MnK2Cl4Br2 (No. 139) (+2.4% biaxial strain in the (001) plane) was studied in EV93, where its largest spin moment on one atom equals 3.024 μB.